According to r²SCAN on HSE06 geometries, a boron–vacancy defect pair (B_Ga–V_Ga) in wurtzite gallium nitride in P6₃mc, No. 186 (charge -1, spin 1, about C1 symmetry, nucleus: Ga with 4 N at 1.92 to 1.95 Å, 3.98 Å from the atom with the most spin) (remark: the sign means little, as η is near 1) has a ⁶⁹Ga nuclear quadrupole coupling eQV_zz/h of -9.56 MHz.

According to HSE06 on r²SCAN geometries, an O atom (bonded to 2 In, 1 Ga and 1 Zn; 3.36 Å from the defect) at an O vacancy holding one H (charge -1; as H on metal; the missing O was bonded to 3 In and 1 Ga; nearest metals Ga at 2.0 Å, Ga at 2.2 Å, In at 2.3 Å, In at 2.3 Å and In at 2.9 Å) in amorphous InGaZnO₄ (a-InGaZnO₄) (remark: such values missed their lab check; a learned potential made the glass; metals trap two of the electrons, and in HSE06 such forms are almost never as stable as charge +1; includes a lasting rearrangement of the glass) has a ¹⁷O C_Q of 2.57 MHz.

According to r²SCAN+rVV10//rev-vdW-DF2, dissociation of adsorbed SiBr₂I into SiBrI* and Br* on Si-terminated Mo₃Si(110) (remark: not checked against measurements) has a ΔE_rxn (species adsorbed separately) of 0.05 eV.

At the HSE06//r²SCAN+rVV10 level, the removal of one surface atom as CH4(g) on initially unpassivated, dimerized diamond (100) in the symmetric (2×1) structure, after adsorbing 15.8 hydrogen atoms per nm² (1.01 nm² slab cell) (remark: not checked against measurements; an upper bound; r2SCAN+rVV10's magnetism here may be an artefact) shows an E_rem, lowest value among the sites found, any ligands sourced from the surface of 8.96 eV.

At the DFT (r2SCAN) level, the Σ31 (651)[-111] symmetric tilt grain boundary in fcc Cu shows a closest Cu-Cu approach of 2.26 angstrom.

According to DFT (LDA), brookite TiO2 with 1 Al for Ti and 1 Cl for O in 16 formula units (lowest arrangement found, stress-free) (remark: the same calculation in r2SCAN+rVV10 missed its lab check; the rutile cell can't hold a distortion that may lower it; these methods wrongly put other TiO2 phases below rutile; the brookite cell's phonons weren't tested) has an E_rel (rutile reference) of -20.3 meV per formula unit.

At the RPBE//r²SCAN+rVV10 level, the reaction HfCp2Cl2 → HfC10H8Cl* + H* + H* + Cl* (in which further bonds part too; HfCp2Cl2 = dichlorobis(cyclopentadienyl)hafnium) on clean (110) surface of tungsten (in-plane cell area 1.13 nm²) (remark: r2SCAN+rVV10 missed its lab check on barriers; other bonds change too; the adsorbed molecule has a nearly broken bond; the saddle covers only part of the step; the saddle may be that of another motion) shows a transition-state energy relative to the adsorbed state of 0.04 eV.

According to r²SCAN+rVV10, the polar Pca2₁ phase of Hf₀.₅Zr₀.₅O₂ with 6.25 cat.% La and compensating vacancies on 1.56% of O sites ((001) film, -1% epitaxial strain, one Hf₁₅Zr₁₅La₂O₆₃ SQS supercell) (remark: not checked against measurements) has an orientationally averaged static dielectric constant, clamped cell of 23.2, a static dielectric constant normal to the film at fixed strain of 25.6, an orientationally averaged ε∞ of 4.87, a static dielectric tensor component ε11 at fixed strain, with 1 along the long axis a of 20.3, a κ along b (static, fixed strain) of 23.6 and a static k value along the polar c axis at fixed strain of 25.6.

At the DFT (r2SCAN) level, an O atom (bonded to 4 Ga; 2.58 Å from the defect) at interstitial H (charge -1; as H on metal; nearest metals Ga at 1.5 Å, Ga at 1.9 Å, Ga at 2.9 Å, Ga at 3.2 Å and Ga at 3.3 Å) in amorphous Ga₂O₃ (a-Ga₂O₃) (remark: such values missed their lab check; a learned potential made the glass; usually not the lowest form at this charge) shows a ¹⁷O C_Q of -2.30 MHz and a quadrupolar asymmetry of 0.57.

At the CCSD(T)//ωB97X-D3(BJ) level, vapor-phase SiCl₂ insertion into a bond of WO₂Cl₂ producing WO₂(SiCl₃)Cl (remark: the same calculation in ωB97M-V missed its lab check on transition metals' reaction enthalpies) shows an enthalpy change from reactants to products at 298 K of -111.3 kJ/mol.

According to DFT (LDA), a rutile cell of 8 TiO₂ formula units with 1 Ti replaced with Zn and 2 H inserted interstitially (most stable configuration found, cell and ions fully relaxed, Cm symmetry, ideal rutile axes (a ≤ b)) (remark: the same calculation in PBEsol on the r2SCAN+rVV10 structure missed its lab check) has an aa component of the electronic dielectric tensor of 6.51, an optical dielectric constant along the b axis of 6.54 and a clamped-ion dielectric constant in the c direction of 7.45.

At the r²SCAN+rVV10 level, La-substituted wurtzite Al₀.₆₇Sc₀.₃₃N (8.33% cation-site substitution) (uniform switching path through layered-hexagonal, (0001) film, ε_biax = -2%, one quasirandom Al₂₈Sc₁₆La₄N₄₈ cell) shows a mean anion shift relative to the cation sublattice of 1.189 angstrom and an effective anion charge averaged over the switching path of -2.93 e.

At the r²SCAN + T-matrix and Boltzmann transport level, a calcium atom occupying a silicon lattice site in zinc-blende Ge₀.₅Si₀.₅ (ordered structure, neutral charge state, off-center Ca, defect concentration 1×10²⁰ cm⁻³, T = 300 K, RTA) (remark: this method missed its lab check; rough, as its electronic state depends on the k-points; the real, disordered material conducts heat much less well; rough, as an atom is too loosely held to be harmonic; sensitive to a small gap between the defect's levels) shows a frequency below which phonons contribute 50% of κL of 1.3 THz and a phonon mean free path Λ corresponding to a normalized cumulative thermal conductivity of 50% of 280 nm.

At the DFT (PBEsol) level, LaPdO3 in Pnma (r2SCAN structure, axes c < a < b) shows a ballistic conductance per unit area across the (111) plane of 0.409 ×10¹⁵ S/m².

According to LAK ΔSCF on r²SCAN geometries, the nearest metal to an H on metal at an O vacancy holding two H (charge 0) in amorphous oxide with a metal composition of In:Ga:Zn = 2:1:1 (remark: not checked against measurements; a learned potential made the glass; some sites include a lasting rearrangement of the glass) has an In 3d BE shift vs. the defect-free film's In mean (highest of 5 sites occupied by In) of 0.64 eV and a dispersion (1 s.d.) of indium 3d core-level shifts among the 5 such sites occupied by indium of 0.21 eV.

At the hybrid DFT (HSE06) level, cation-codoped polar orthorhombic ZrO₂ containing Ga (6.25% of cation sites) and Nb (6.25% of cation sites) (unstressed, disorder represented by a single Zr₂₈Ga₂Nb₂O₆₄ quasirandom cell) (remark: not checked against measurements) shows a Hill-averaged bulk modulus of 177 GPa and an isotropic aggregate shear modulus, (GV + GR)/2 of 94 GPa.

According to HSE06 on r²SCAN geometries, an O atom (bonded to 1 In and 2 Ga; 3.70 Å from the defect) at an O vacancy holding one H (charge +1; as H on metal; the missing O was bonded to 3 Ga; nearest metals Ga at 1.7 Å, Ga at 2.7 Å, Zn at 3.2 Å, Ga at 3.3 Å and Zn at 3.5 Å) in amorphous In-Ga-Zn oxide (In:Ga:Zn = 1:2:1) (remark: such values missed their lab check; a learned potential made the glass) has a ¹⁷O C_Q of 5.88 MHz.

At the r²SCAN+rVV10 level, the polar Pca2₁ phase of ZrO₂ with 12.5 cat.% In and compensating vacancies on 3.12% of O sites (unstressed, disorder represented by a single Zr₂₈In₄O₆₂ quasirandom cell) shows a mean Bader net atomic charge on indium of 2.00 e, a mean Bader net atomic charge on zirconium of 2.68 e and a mean Bader net atomic charge on oxygen of -1.34 e.

According to r²SCAN+rVV10, the reaction Ru(EtCp)(dmpd) → C14H19Ru* + H* (by C-H scission; Ru(EtCp)(dmpd) = (2,4-dimethylpentadienyl)(ethylcyclopentadienyl)ruthenium) at a full inhibitor layer of pyridine (bound by pyridine → pyridine*; 2.5 per nm²) on bare Ru(0001) (1.57 nm² cell) (remark: not checked against measurements) has a transition-state energy relative to the separated reactants of 0.95 eV, a transition-state energy relative to the adsorbed state of 1.83 eV, an inhibitor-induced shift in transition-state energy (inhibited minus uninhibited surface, each at its best site) of 2.60 eV and a ΔE, separated reactants → adsorbed products of 0.48 eV.

According to RPBE-D3//r²SCAN+rVV10, BH₃ adsorbed on the hydroxylated anatase TiO₂ (001) surface (4.7 terminal OH nm⁻²) (non-dissociative adsorption, θ = 0.78 nm⁻²) (remark: not checked against measurements; the real surface's reconstruction is left out; counts from the monomer, though the vapour can be largely dimers; at best metastable, as a reacted form is lower in r2SCAN+rVV10) has an adsorption energy, defined as E(adsorbate/surface) − E(surface) − E(free adsorbate) of -1.08 eV.

According to r²SCAN+rVV10, one He atom in amorphous SiBCN with 8 at.% H (Si₂₈B₂₄N₅₄C₈H₁₀ model) (migration saddle point at a single cell's bottleneck, within a ring of 8 Si, 3 B and 11 N, nearest atom of the unperturbed glass 1.95 Å from the center, He–H the shortest contact at 1.99 Å) (remark: the glass is a bond-switching model) has a highest harmonic frequency of the guest (host atoms fixed) of 450 cm-1 and a harmonic wavenumber ν̃ of the 2nd highest guest mode in a rigid glass matrix of 270 cm-1.

According to DFT (r2SCAN), fluorine trapped by the silicon vacancy in hexagonal tantalum disilicide (TaSi₂) in P6₂22, No. 180 (fluorine with 1 Si and 1 Ta in its coordination shell) has a F LVM energy (lowest of 3 modes, fixed host) of 31 meV, a second-lowest of the three local vibrational mode energies of F (host atoms fixed) of 38 meV and a vibrational quantum hν of F in a rigid host (stiffest of three modes) of 41 meV.

According to DFT (r2SCAN), a germanium atom occupying an yttrium lattice site in yttrium aluminum garnet (YAG) has a net atomic charge of Ge from Bader analysis, defect charge state +1 of 2.40 e and a net atomic charge of Ge from Bader analysis, defect charge state -1 of 1.32 e.

According to RPA@PBEsol on r²SCAN+rVV10 geometries, a bilayer van der Waals heterostructure of WS₂ on MoS₂ with parallel alignment and AbA CaC stacking order (stacking order: bottom → top, anions: uppercase, in-plane lattices: strained to match) (remark: not checked against measurements; sensitive to the layer spacing, which this method didn't relax) has a total energy relative to the AbA BcB configuration of -0.71 meV per unit cell.

At the B2GP-PLYP-D3(BJ)//ωB97X-D3(BJ) level, the neutral O loss channel in DEA to gaseous ClNO₂ leaving ClNO⁻ as a loosely bound complex (remark: not checked against measurements) shows a thermochemical onset at 0 K of 0.75 eV.

At the r²SCAN+rVV10 level, w-Zn₀.₆₇Mg₀.₃₃O with 2.08% Ti and 2.08% compensating vacancies on the cation sublattice (unstressed, disorder represented by a single Zn₃₀Mg₁₆TiO₄₈ quasirandom cell) shows an average Z*_Born(Zn) for directions perpendicular to c of 2.02 e, an average Born effective charge of Zn, ∥ c of 2.06 e, an average Z*_Born(Mg) for directions perpendicular to c of 1.90 e, an average Born effective charge of Mg, ∥ c of 1.98 e, an average Z*_Born(Ti) for directions perpendicular to c of 3.49 e and an average Born effective charge of Ti, ∥ c of 3.94 e.

According to r²SCAN+rVV10, the reaction Zn* + 2 F* + H2O(g) → Zn vacancy + ZnF(OH)(g) + HF(g) at a top Zn atom (originally bonded to 4 F and 1 O) on F-terminated wurtzite ZnO(101̄0) with 11.9 F/nm² (1.34 nm² slab cell) (remark: this method missed its lab check on which materials etch; the surface is metastable, as it has a lower form) has an overall reaction energy per atom removed of 3.05 eV.

At the PBEsol (partly with r²SCAN force constants) + T-matrix and Boltzmann transport level, a barium atom occupying a magnesium lattice site in rock-salt magnesium oxide (1 × 10²⁰ neutral defects per cubic centimeter) (remark: the same calculation in r2SCAN missed its lab check) shows a LTC at 300 K with the defect modelled solely by its mass difference ΔM of 43.4 W/(m·K) and a κ_lat at 300 K with the defect modeled as a pure force-constant perturbation of 36.3 W/(m·K).

According to PBEsol on HSE06 geometries, tungsten in an interstitial position in diamond cubic silicon (charge +1, spin 1/2, about C3v symmetry, nucleus: Si with 4 Si at 2.34 to 2.47 Å and 1 W at 2.44 Å, 2.44 Å from the atom with the most spin, mean of 3 alike) (remark: sensitive to the k-mesh; the isotropic part lacks core polarization) has an isotropic part of the ²⁹Si hyperfine tensor of -2.11 MHz and a ²⁹Si dipolar hyperfine coupling T (A∥ = a_iso + 2T) of -1.48 MHz.

According to ωB97X-D3(BJ), gaseous allyl⁻ (singlet, anion of: allyl radical) has a zero-point energy EZP of 1.732 eV, a lowest harmonic frequency of 312 cm-1 and a largest harmonic wavenumber of 3202 cm-1.

At the scalar-relativistic LDA level, the Ru + Bi system (two neutral atoms in free space) (lowest-energy state found, with respect to the isolated atoms) (remark: not checked against measurements; lacks spin-orbit coupling, which matters here) shows a pair interaction energy at an interatomic distance of 1.2 Å of 129.4 eV, a pair interaction energy at an interatomic distance of 1.3 Å of 84.07 eV, a pair interaction energy at an interatomic distance of 1.4 Å of 53.73 eV, a pair interaction energy at an interatomic distance of 1.5 Å of 33.48 eV, a pair interaction energy at an interatomic distance of 1.6 Å of 20.13 eV and a pair interaction energy at an interatomic distance of 1.8 Å of 5.361 eV.

At the HISS level, O-site vacancy in amorphous quaternary In–Ga–Zn–O, In:Ga:Zn = 4:1:1 (174-atom supercell, sample 6, EF at the CBM, referenced to ½O₂) (remark: a learned potential made the glass; not checked against measurements) shows a formation plus migration energy for long-range diffusion, from the lowest-energy site, charge state +2 of 3.65 eV.